Mo₃SnS₈ (space group Pmm2) by GFN1-xTB (tight binding) (remark: doubtful: it relaxed to a cell whose proportions differ from the given one's by over 8%) -> average volume per atom 18 Å³/atom